Calculated properties

Cu (111), bare, tricarbonyl(trimethylenemethane)ruthenium adsorbed on a full inhibitor layer of benzenethiol (bound by PhSH → C6H5S* + ½ H2; 5.4 per nm²), cell footprint 1.48 nm², gas pressure set to 10 Pa
functional: transition-state theory on optB88-vdW//r2SCAN+rVV10
remark: not checked against measurements; with estimated vibrations
log10 θeq of the intact molecule at 250 °C, neglecting reactions: -9.2

Mo (110), bare, Mo(CO)6 adsorbed on a full inhibitor layer of CF3COOH (bound by CF3COOH → C2OF3* + O* + ½ H2; 3.9 per nm²), less one molecule per cell,, cell footprint 1.54 nm², gas pressure set to 10 Pa
functional: transition-state theory on rev-vdW-DF2//r2SCAN+rVV10
remark: not checked against measurements; with estimated vibrations
log10 θeq of the intact molecule at 250 °C, neglecting reactions: -7.7

bare amorphous HfO₂ surface, (dimethylamino)trimethylsilane adsorbed, cell footprint 1.19 nm², gas pressure set to 10 Pa
functional: transition-state theory on optB88-vdW//r2SCAN+rVV10
remark: not checked against measurements; one patch of a glass that a learned potential made
log10 θeq of the intact molecule at 250 °C, neglecting reactions: 0.0

W (110), bare, tetrakis(dimethylamido)hafnium adsorbed on a full inhibitor layer of trichloro(propyl)silane (bound by Si(nPr)Cl3 → SiC3H7* + 3 Cl*; 1.3 per nm²), cell footprint 1.48 nm², gas pressure set to 10 Pa
functional: transition-state theory on optB88-vdW//r2SCAN+rVV10
remark: not checked against measurements; the inhibitors move aside, over an unknown barrier; with estimated vibrations
log10 θeq of the intact molecule at 250 °C, neglecting reactions: -4.9

clean TiN(100), H2 adsorbed on a full inhibitor layer of aniline (bound by aniline → C6H6N* + ½ H2; 4.5 per nm²), cell footprint 1.78 nm², gas pressure set to 10 Pa
functional: transition-state theory on optB88-vdW//r2SCAN+rVV10
remark: r2SCAN+rVV10 missed its lab check on layers' densities and losses
log10 θeq of the intact molecule at 250 °C, neglecting reactions: -8.4

a-Si₃N₄ with 4.3 NH₂/nm² and 4.3 NH/nm², MoCl5 adsorbed on a full inhibitor layer of pinacolborane (bound by HBpin + H* → BC6H12O2* + H2; 1.7 per nm²), less one molecule per cell,, cell footprint 1.16 nm², gas pressure set to 10 Pa
functional: transition-state theory on rev-vdW-DF2//r2SCAN+rVV10
remark: not checked against measurements; one patch of a glass that a learned potential made; the slab has a lower form; with estimated vibrations
log10 θeq of the intact molecule at 400 °C, neglecting reactions: -5.2

hydroxylated m-ZrO₂(1̄11) slab carrying 4.5 bridging OH per nm², bis(ethylbenzene)molybdenum adsorbed, cell footprint 1.33 nm², gas pressure set to 10 Pa
functional: transition-state theory on optB88-vdW//r2SCAN+rVV10
remark: not checked against measurements
log10 θeq of the intact molecule at 250 °C, neglecting reactions: -3.4

a-SiO₂ with a surface OH coverage of 4.1 per nm², butanethiol adsorbed, cell footprint 1.45 nm², gas pressure set to 10 Pa
functional: transition-state theory on optB88-vdW//r2SCAN+rVV10
remark: not checked against measurements; one patch of a glass that a learned potential made; the slab has a lower form
log10 θeq of the intact molecule at 250 °C, neglecting reactions: -3.2